Calculated properties

r²SCAN predicts that an H atom (of a hydroxyl; nearest O at 0.999 and 1.60 Å; its O has Zn at 1.93 Å (which has 4 O), Zn at 2.04 Å (4 O), In at 2.23 Å (6 O)) at interstitial H (charge -1; as a hydroxyl; nearest metals Ga at 2.3 Å, Zn at 2.5 Å, Zn at 2.6 Å, In at 3.0 Å and Zn at 3.1 Å) in a-InGaZnO$_{4}$ (cooling rate 3 K/ps) (remark: such values missed their lab check, which had only other elements; a learned potential made the glass; it may ionize in a larger cell; metals trap two of the electrons, and in HSE06 such forms are almost never as stable as charge +1) has a C_Q(²H) of 0.189 MHz and a quadrupolar asymmetry parameter η$_{Q}$ of 0.08.

HSE06 on r2SCAN geometries predicts that an H atom (of a hydroxyl; nearest O at 0.995 and 1.63 Å; its O has Ga at 1.90 Å (which has 4 O), Ga at 1.96 Å (4 O)) at an O vacancy holding two H (charge +2; as one H on metal and a hydroxyl; the missing O was bonded to 2 In and 1 Ga; nearest metals Ga at 1.9 Å, In at 2.1 Å, In at 2.2 Å, Ga at 3.2 Å and Ga at 3.2 Å) in amorphous multicomponent oxide with In, Ga and Zn cations in a mole ratio of 1:3:2 (remark: such values missed their lab check, which had only other elements; a learned potential made the glass) has a C_Q(²H) of 0.202 MHz and a quadrupolar asymmetry parameter η$_{Q}$ of 0.10.